- Ni2CuAuSn8 in I4/mmm: hybrid DFT (HSE06) heat of formation -0.07 eV atom⁻¹
- Hg1 Pd3 in I4/mmm: vdW-DF density of states within about 0.2 eV of the Fermi energy 0.817 states/eV per atom, mean Fermi speed 2.803 10⁵ m/s
- Ag1 Co1 In1 Se3 in Cm: revTPSS (remark: not the ground state) highest spin moment of any atom 2.357 μ_B
- NaInTe2 in I-42d: PET-OMat-S (machine-learned potential) heat of formation -0.61 eV atom⁻¹
- Mg1 O2 Zn1 in P4/nmm, under 3 GPa pressure: HSE06+BSE real part of the complex refractive index at 589 nm with excitonic effects 1.990
- Au1 K1 O2 in C2/m: DFT-PBEsol polycrystalline longitudinal sound velocity 3.373 km/s, shear sound speed (polycrystalline) 1.646 km/s, elastic-constant Debye temperature TD 215.8 K
- Mg2Hg3Te5 in I-4m2: DFT (LDA) electron effective mass m* 0.04 mₑ
- PdNiSn2 in P4/mmm: vdW-DF-cx (remark: doubtful: it includes the strain energy of another functional's geometry) heat of formation -0.24 eV atom⁻¹